Calculated properties

Within DFT-r2SCAN, the asymmetric 27.8° grain boundary (2 -8 7)/(-10 4 1) (Σ13) in CsCl-type RhAl (remark: a lower structure may exist) is found to have an excess volume per unit area of 0.44 angstrom, a smallest distance between two Al atoms of 2.58 angstrom, a closest Al-Rh approach of 2.38 angstrom and a smallest distance between two Rh atoms of 2.55 angstrom.
Within HSE06 on r²SCAN geometries, an O atom (bonded to 2 In and 2 Zn; 3.76 Å from the defect) at interstitial H (charge +1; as a hydroxyl; nearest metals Zn at 2.3 Å, Zn at 2.4 Å, Zn at 2.4 Å, Zn at 2.5 Å and Zn at 2.9 Å) in a-In-Zn-O (cation ratio In:Zn = 1:5) (remark: such values missed their lab check; a learned potential made the glass; includes a lasting rearrangement of the glass) is found to have an electric quadrupole coupling constant C_Q of the O-17 nucleus of -2.73 MHz.
the surface reaction CH2CH_ads → C2H2_ads + H_ads on single-crystal Mo(321) was studied in optB88-vdW//rev-vdW-DF2 (remark: not checked against measurements), where its ΔE of reaction with adsorbates at infinite separation equals -0.97 eV.
Within DD-RSH-CAM, Ag on Zn's site in zinc-blende ZnSe (F-43m) (remark: this method missed its lab check on levels) is found to have a PL band width W(300 K) for electron capture by the 0 state of 0.24 eV.
A Sb atom occupying a Ga lattice site in monoclinic InGaZnO4 (P2/m, #10) (Ga and Zn ordered in rows, charge +1, spin 1/2, about Cs symmetry, nucleus: Ga with 4 O at 1.87 to 1.91 Å, 3.28 Å from the atom with the most spin) was studied in PBEsol on HSE06 geometries (remark: this charge is never the stable one), where its e²qQ/h for ⁶⁹Ga equals -11.0 MHz and its spin density integrated over the atom's Voronoi cell equals 0.006 electrons.
Within scalar-relativistic MP2, a two-atom system of uncharged Mg and V in free space (lowest electronic state found, relative to the separate atoms) (remark: not checked against measurements; less sure, as one determinant describes the pair poorly) is found to have an interatomic potential energy U(r) at r = 0.8 Å of 148.4 eV, an interatomic potential energy U(r) at r = 1.3 Å of 18.96 eV and an interatomic potential energy U(r) at r = 1.4 Å of 13.01 eV.
gaseous VO(OMe) (name: methoxooxovanadium) was studied in ωB97M-V without VV10//ωB97X-D3(BJ) (remark: not checked against measurements), where its mean static electronic polarisability equals 7.77 Å^3.
Within DFT-r2SCAN, N on Si's site in diamond cubic Si (Fd-3m) (charge -1, N relaxed off the site) is found to have an on-site IFC of N (softest axis) of 4.5 eV/Å², a middle eigenvalue of the on-site force-constant matrix of N of 19.8 eV/Å² and a maximum principal value of the onsite force-constant tensor Φ_ii of the nitrogen atom of 19.8 eV/Å².
Within CCSD(T)//PBE0-D3(BJ), the gas-phase reaction Rh(cod)Cp → Rh(cyclo[CH2CH2CHCHCH2CHCHCH]) + CpH (cod: 1,5-cyclooctadiene) (remark: the same calculation in ωB97M-V missed its lab check on main-group barriers; the saddle lies below the separated products) is found to have a single-step activation enthalpy at 298 K of 349.2 kJ/mol.
Within ωB97M-V/SMD//B3LYP-D4, the second intermediate along the pathway by which HF breaks the Si–O bond of SiF3-OSiH3 (a cluster representing SiO2) in water (3 further explicit waters, etchant at 1 mol/L, associative path; at this point: adduct) is found to have a Wiberg bond index of the Si–O bond to the leaving group of 0.52, an IAO partial charge of the central Si of 1.99 e and a q_IAO(leaving O) of -0.97 e.
the aqueous cleavage of the Si-O bond of SiF3-OPO(OH)2 (a cluster model of phosphosilicate glass) by water (3 further explicit waters, in pure water, associative path) was studied in ωB97M-V/SMD//B3LYP-D4 (remark: this method missed its lab check; the change with temperature is unreliable), where its Gibbs free energy of activation ΔG‡ at 80 °C for the greatest climb from the reactants or any previously reached minimum equals 16.2 kJ/mol, its per-bond log10 TST rate (rate in s⁻¹) in water alone at T = 80 °C equals 10.5, its Gibbs free energy of activation ΔG‡ at 160 °C for the greatest climb from the reactants or any previously reached minimum equals 20.8 kJ/mol and its per-bond log10 TST rate (rate in s⁻¹) in water alone at T = 160 °C equals 10.4.
Within PBEsol + Boltzmann transport with a constant relaxation time, Hf2Be17 (R-3m) (r2SCAN structure) (remark: the same calculation in r2SCAN missed its lab check on Hall coefficients for a constant mean free path) is found to have an ordinary Hall coefficient R_0 at 295 K in a weak field parallel to a (negative for electron-like carriers) of 2.83 ×10⁻¹⁰ m³/C, a 295 K low-field ordinary Hall coefficient (B along c, electrons negative, holes positive) of 1.84 ×10⁻¹⁰ m³/C and a low-field ordinary Hall constant at 295 K, averaged over field directions (positive if hole-like) of 2.50 ×10⁻¹⁰ m³/C.
The reaction O-H* + MoCl5 → O-MoCl4* + HCl on model SiOCH: methylated a-SiO2, 2.8 Si-CH3 nm⁻², 1.4 OH nm⁻² (1.45 nm² cell, gas at 10 Pa) was studied in transition-state theory on r²SCAN+rVV10 (remark: this method missed its lab check on sticking probabilities; one patch of a glass that a learned potential made; the slab may have a lower form), where its base-10 logarithm of the per-site net rate in s⁻¹ at 150 °C, assuming no competing reactions equals 1.3, its base-10 logarithm of the per-site net rate in s⁻¹ at 250 °C, assuming no competing reactions equals 0.8, its base-10 logarithm of the per-site net rate in s⁻¹ at 350 °C, assuming no competing reactions equals 0.5 and its base-10 logarithm of the per-site net rate in s⁻¹ at 450 °C, assuming no competing reactions equals 0.3.
interstitial vanadium inside the layer in free-standing monolayer 2H-MoTe2 was studied in dielectric-dependent range-separated hybrid r²SCAN (remark: such values missed their lab check), where its transition level ε(0/+1) measured from the VBM equals 0.92 eV, its donor ionization energy (0/+1) equals 0.98 eV and its vacuum-aligned ε(+1/0) equals -4.48 eV.
Within LAK, α-ZrSb2 (r2SCAN structure, axes c < a < b) is found to have an areal ballistic conductance for transport normal to the (001) plane of 0.0929 ×10¹⁵ S/m², an areal ballistic conductance for transport normal to the (100) plane of 0.0706 ×10¹⁵ S/m², an areal ballistic conductance for transport normal to the (010) plane of 0.124 ×10¹⁵ S/m², an areal ballistic conductance for transport normal to the (110) plane of 0.0889 ×10¹⁵ S/m², an areal ballistic conductance for transport normal to the (101) plane of 0.0930 ×10¹⁵ S/m² and an areal ballistic conductance for transport normal to the (011) plane of 0.0957 ×10¹⁵ S/m².
A Ga atom (neighbours O at 1.89, 1.92 and 1.97 Å; H at 1.55 Å; nearest metal Ga at 3.12 Å; 1.55 Å from the defect) at interstitial H (charge -1; as H on metal; nearest metals Ga at 1.6 Å, Ga at 2.4 Å, Ga at 2.6 Å, Ga at 2.9 Å and Ga at 2.9 Å) in Ga2O3 in the amorphous phase was studied in LAK on r²SCAN geometries (remark: such values missed their lab check; a learned potential made the glass; the structure isn't a minimum in HSE06; usually not the lowest form at this charge; the sign means little, as η is near 1), where its NQCC C_Q for Ga-71 equals 17.0 MHz and its quadrupolar asymmetry parameter η_Q equals 0.92.
Within r²SCAN with HSE06 band edges, a Fe atom occupying a Mg lattice site in rock-salt MgO (remark: such peaks were too low in GaN; this method missed its lab check on levels) is found to have a peak emission energy E_em for electron capture at charge +1 (if radiative) of 2.16 eV.
Within rev-vdW-DF2, Rh(CH2CHCH2)3 adsorbed on Rh(111) precovered with 3.8 NH per nm² (1.57 nm² cell) (remark: this method missed its lab check on clean surfaces) is found to have an E_ads (negative if bound) of -1.00 eV.
Within DFT-r2SCAN, orthorhombic NiSi (Pnma, #62) (MnP-type structure, axes b < a < c, in tension along [010], other stresses relaxed) is found to have a volumetric strain at a tensile strain of 12.5% of 0.5 %, a volumetric strain at a tensile strain of 15% of -0.3 %, a volumetric strain at a tensile strain of 15.8% of -0.4 %, a volumetric strain at a tensile strain of 16.6% of -0.7 %, a volumetric strain at a tensile strain of 17.5% of -1.1 % and a volumetric strain at a tensile strain of 18.1% of -1.4 %.
a two-atom system of uncharged Fe and Ir in free space (lowest electronic state found, classical scattering by the repulsive part of the potential, by centre-of-mass energy) was studied in scalar-relativistic r²SCAN (remark: not checked against measurements), where its transport cross section at 100 eV equals 4.00 Å², its transport cross section at 300 eV equals 2.66 Å², its transport cross section at 1000 eV equals 1.57 Å² and its transport cross section at 3000 eV equals 0.877 Å².
the reactant complex of the gas-phase reaction MoOF4 + Si(OCH3)(OSiH3)3 → MoO(OSi(OSiH3)3)F3 + CH3F (singlet; second reactant: a molecular model of a methoxy group; surface modeled: silica) was studied in r²SCAN-D4//ωB97X-D3(BJ) (remark: not checked against measurements), where its enthalpy minus the summed enthalpies of the isolated reactants, all at 298 K equals -74.2 kJ/mol.
near-surface F diffusion into the Si-terminated TaSi2(10-12) slab (1.0 F atoms/nm², from its most stable site on the surface to that up to 2.15 Å deep) was studied in RPBE + harmonic transition-state theory on rescaled rev-vdW-DF2 geometries and vibrations (remark: not checked against measurements), where its decimal logarithm of the rate constant k in reciprocal seconds at 200 °C equals -26.2, its decimal logarithm of the rate constant k in reciprocal seconds at 300 °C equals -19.5 and its decimal logarithm of the rate constant k in reciprocal seconds at 400 °C equals -14.8.
Within RPBE ΔSCF on r²SCAN+rVV10 geometries, an N atom (bonded to H and 2 C, and to Ti of the surface) of intact adsorbed HNMe2 on pristine TiN(100) (coverage 0.86 per nm²) (remark: not checked against measurements; the hole is probably overscreened in this small cell) is found to have a core-level N 1s binding-energy shift (relative to N bonded to H and 2 C in gaseous HNMe2, after adding the adsorbate-free surface's work function) of -1.18 eV.
heavily boron-doped β-Ga2O3 (C2/m) with dopants occupying 4.17% of the gallium sites (1.6×10²¹ atoms/cm³) (periodic array of neutral dopants, site beside 4 O, at the undoped r2SCAN lattice, site symmetry m, no spin-orbit coupling) was studied in HSE06 on r²SCAN geometries (remark: not checked against measurements; another form is close in energy, and other methods may prefer it), where its energy shift of the top of the valence band on doping, with the cores of the host atoms lined up equals 0.036 eV, its unfolded weight at the valence band edge E_v equals 74 %, its boron character of the valence band edge equals 0.0 %, its doping-induced conduction band edge shift (aligned at the host cores) equals 0.034 eV, its spectral weight P_Km(k) of the conduction band edge state equals 97 % and its B-projected weight of the conduction-band edge equals 0.7 %.